DFT (r2SCAN) gives the (v_O–v_O) defect complex in monoclinic ZrO2 (charge-state-specific ground-state geometry) (remark: the supercell may bias an open shell's anisotropy; not checked against measurements) a slope of the formation energy with tensile biaxial strain in the (001) plane (charge -1, Fermi level at the valence band top) of -56 meV/% and a slope of the formation energy with tensile strain under uniaxial stress along [100] (charge -1, Fermi level at the valence band top) of -58 meV/%.

DD-r2SCAN gives Al on Zr's site next to C on O's site in HfZrO4 (space group Pc) (an ordered alloy, in its lowest form at each charge) (remark: the supercell may bias an open shell's anisotropy; not checked against measurements) a slope of the formation energy with tensile biaxial strain in the (001) plane (charge 0) of 13 meV/% and a slope of the formation energy with tensile strain under uniaxial stress along [100] (charge 0) of 35 meV/%.

hybrid DFT (HSE06) gives the point defect Mn_Ga in indium gallium zinc oxide InGaZnO4 (space group P2/m, monoclinic) (cation-ordered structure, lowest-energy configuration for each charge state) (remark: the supercell may bias an open shell's anisotropy; not checked against measurements) a slope of the formation energy with tensile biaxial strain in the (001) plane (charge -1, Fermi level at the valence band top) of -115 meV/% and a slope of the formation energy with tensile strain under uniaxial stress along [100] (charge -1, Fermi level at the valence band top) of -14 meV/%.

DD-r2SCAN predicts that the point defect Cu_Al in corundum (Al2O3) (charge-state-specific ground-state geometry) (remark: the supercell may bias an open shell's anisotropy; not checked against measurements) has a slope of the formation energy with tensile biaxial strain in the (001) plane (charge 0) of -53 meV/% and a slope of the formation energy with tensile strain under uniaxial stress along [100] (charge 0) of -19 meV/%.

hybrid DFT (HSE06) predicts that the point defect Nb_Si in beta-Si3N4 (space group P63/m, hexagonal) (charge-state-specific ground-state geometry) (remark: the supercell may bias an open shell's anisotropy; not checked against measurements) has a slope of the formation energy with tensile biaxial strain in the (001) plane (charge -1, Fermi level at the valence band top) of -232 meV/%, a slope of the formation energy with tensile strain under uniaxial stress along [100] (charge -1, Fermi level at the valence band top, minimum over orientations) of -163 meV/% and a slope of the formation energy with tensile strain under uniaxial stress along [100] (charge -1, Fermi level at the valence band top, maximum over orientations) of -15 meV/%.

HSEsol predicts that the point defect Mg_Si in alpha-quartz SiO2 (space group P3221, trigonal) (charge-state-specific ground-state geometry) (remark: the supercell may bias an open shell's anisotropy; not checked against measurements) has a slope of the formation energy with tensile biaxial strain in the (001) plane (charge -1, Fermi level at the valence band top) of -75 meV/%, a slope of the formation energy with tensile strain under uniaxial stress along [100] (charge -1, Fermi level at the valence band top, minimum over orientations) of -52 meV/% and a slope of the formation energy with tensile strain under uniaxial stress along [100] (charge -1, Fermi level at the valence band top, maximum over orientations) of 0 meV/%.

hybrid DFT (HSE06) gives the point defect Ti_Hf in monoclinic HfO2 (charge-state-specific ground-state geometry) (remark: the supercell may bias an open shell's anisotropy; not checked against measurements) a slope of the formation energy with tensile biaxial strain in the (001) plane (charge -1, Fermi level at the valence band top) of 8 meV/% and a slope of the formation energy with tensile strain under uniaxial stress along [100] (charge -1, Fermi level at the valence band top) of -30 meV/%.

HSEsol gives the point defect Mg_Ga in monoclinic Ga2O3 (charge-state-specific ground-state geometry) (remark: the supercell may bias an open shell's anisotropy; not checked against measurements) a slope of the formation energy with tensile biaxial strain in the (001) plane (charge 0) of -60 meV/% and a slope of the formation energy with tensile strain under uniaxial stress along [100] (charge 0) of -14 meV/%.

HSEsol gives Al on Sn's site next to a vacancy of O in rutile SnO2 (space group P42/mnm) (in its lowest form at each charge) (remark: the supercell may bias an open shell's anisotropy; not checked against measurements) a slope of the formation energy with tensile biaxial strain in the (001) plane (charge +2, Fermi level at the valence band top) of 93 meV/%, a slope of the formation energy with tensile strain under uniaxial stress along [100] (charge +2, Fermi level at the valence band top, minimum over orientations) of 18 meV/% and a slope of the formation energy with tensile strain under uniaxial stress along [100] (charge +2, Fermi level at the valence band top, maximum over orientations) of 18 meV/%.

DFT (r2SCAN) predicts that the (v_O–N_O) defect complex in magnesium oxide MgO (space group Fm-3m, cubic) (charge-state-specific ground-state geometry) (remark: the supercell may bias an open shell's anisotropy; not checked against measurements) has a slope of the formation energy with tensile biaxial strain in the (001) plane (charge 0, minimum over orientations) of -88 meV/%, a slope of the formation energy with tensile biaxial strain in the (001) plane (charge 0, maximum over orientations) of -68 meV/%, a slope of the formation energy with tensile strain under uniaxial stress along [110] (charge 0, minimum over orientations) of -42 meV/% and a slope of the formation energy with tensile strain under uniaxial stress along [110] (charge 0, maximum over orientations) of -24 meV/%.

DD-r2SCAN gives the point defect N_O in bixbyite In2O3 (space group Ia-3, cubic) (charge-state-specific ground-state geometry) (remark: the supercell may bias an open shell's anisotropy; not checked against measurements) a slope of the formation energy with tensile biaxial strain in the (001) plane (charge +2, Fermi level at the valence band top, minimum over orientations) of -122 meV/%, a slope of the formation energy with tensile biaxial strain in the (001) plane (charge +2, Fermi level at the valence band top, maximum over orientations) of -7 meV/%, a slope of the formation energy with tensile strain under uniaxial stress along [110] (charge +2, Fermi level at the valence band top, minimum over orientations) of -47 meV/% and a slope of the formation energy with tensile strain under uniaxial stress along [110] (charge +2, Fermi level at the valence band top, maximum over orientations) of 37 meV/%.